{"compound": "polar orthorhombic HfO₂", "space_group": "#29", "system": "pair made of an interstitial H atom and a Ti-on-Hf substitution (Hᵢ–Ti_{Hf}), charge +2, spin 1/2, about C1 symmetry, nucleus: Hf with 7 O at 2.11 to 2.22 Å, 2.16 Å from the atom with the most spin", "method": "r²SCAN on HSE06 geometries", "remark": "hardly checked against measurements for such a metal; the electron may be partly the host's own; the isotropic part lacks core polarization", "¹⁷⁷Hf isotropic hyperfine parameter a_iso [MHz]": -14.1, "axial part (A∥ − A_iso)/2 of the ¹⁷⁷Hf hyperfine tensor [MHz]": -0.45}
{"compound": "diamond (C)", "system": "Fe at a substitutional site (FeC), charge +1, spin 1/2, about D2d symmetry, nucleus: C with 4 C at 1.54 Å, 3.56 Å from the atom with the most spin, mean of 4 alike", "method": "DD-PBE0 on HSE06 geometries", "¹³C Fermi contact term a [MHz]": 0.24, "anisotropic ¹³C HFC A_aniso (A∥ = A_iso + 2A_aniso) [MHz]": 0.50, "local spin population from Voronoi analysis [electrons]": 0.000}
{"compound": "Ge(OH)₃-OSiH₃ + OH⁻ reaction (aqueous, Ge-O cleavage, SiGe oxide cluster model)", "system": "no further explicit waters, etchant at 1 mol/L, associative path", "method": "PBE0-D3(BJ)/SMD//B3LYP-D4", "remark": "this method missed its lab check; with so few waters the separated reactants lie too high, so the etchant seems too reactive", "G_rel of the reactant complex (RC) at 25 °C, with the infinitely separated reactants set to zero [kJ mol⁻¹]": -57.0, "Gibbs free energy difference ΔG at 25 °C of transition state 1 (Ge-O formation accompanied by H transfer) with respect to the sum of the isolated reactants [kJ mol⁻¹]": -12.3, "ΔGIM relative to the sum of the isolated reactants (adduct intermediate, T = 25 °C) [kJ mol⁻¹]": -73.3, "G_rel(TS2) at 25 °C (Ge–O bond rupture, isolated reactants = 0) [kJ mol⁻¹]": -41.6, "product-complex free energy at 25 °C, referenced to the free reactants [kJ mol⁻¹]": -57.2}
{"compound": "amorphous oxide of In and Ga in the atomic ratio 1:2", "system": "Ga atom (bonded to 4 O; 3.97 Å from the defect) at an O vacancy holding one H (charge +1; as H on metal; the missing O was bonded to 1 In and 2 Ga; nearest metals Ga at 1.7 Å, In at 2.2 Å, Ga at 2.4 Å, In at 3.2 Å and Ga at 3.6 Å)", "method": "r2SCAN", "remark": "such values missed their lab check; a learned potential made the glass", "⁷¹Ga quadrupole coupling constant (C_Q) [MHz]": -18.4, "asymmetry parameter of the nuclear quadrupole interaction": 0.70}
{"compound": "wurtzite GaN", "system": "pair made of a vacant N site and a Li-on-Ga substitution (VN–LiGa), charge 0, spin 1/2, about Cs symmetry, nucleus: Ga with 4 N at 1.94 to 1.97 Å, 3.08 Å from the atom with the most spin, mean of 2 alike", "method": "PBEsol on HSE06 geometries", "remark": "this charge is never the stable one", "⁶⁹Ga quadrupolar coupling constant CQ [MHz]": 7.97, "local spin population from Voronoi analysis [electrons]": 0.005}
{"compound": "4H-SiC", "system": "pair made of a vanadium-on-Si substitution and a F-on-C substitution, 4H polytype, charge +3, spin 1/2, on the quasi-cubic site of C and the quasi-cubic site of Si, about C1 symmetry, nucleus: Si with 4 C at 1.85 to 1.95 Å and 1 V at 2.58 Å, 2.58 Å from the atom with the most spin", "method": "PBEsol on HSE06 geometries", "remark": "the isotropic part lacks core polarization", "²⁹Si isotropic hf coupling (Axx + Ayy + Azz)/3 [MHz]": -14.8, "anisotropic ²⁹Si hyperfine constant b (A∥ = a + 2b) [MHz]": 0.35}
{"compound": "amorphous SiO₂ surface carrying 4.1 × 10¹⁴ OH/cm²", "system": "band of the bend of OH bonded to Si (the lower in wavenumber of 2 such; 4 modes per cell) at the reacting site before the step O-H* + SiMe3Cl → O-SiMe3* + HCl, 1.5 nm² per periodic cell", "method": "rev-vdW-DF2", "remark": "not checked against measurements; one small patch, and a learned potential made the glass", "IR intensity per cell with the field normal to the surface [km/mol]": 140}
{"compound": "MoO₂F₂* on Si-precovered Mo(110), 10.7 Si nm⁻²", "system": "slab cell with a surface area of 1.12 nm²", "method": "optB88-vdW//rev-vdW-DF2", "remark": "the same calculation in rev-vdW-DF2 missed its lab check on clean surfaces; the surface itself rearranges; an adsorbed state may be short-lived", "E_ads (negative if bound) [eV]": -2.27}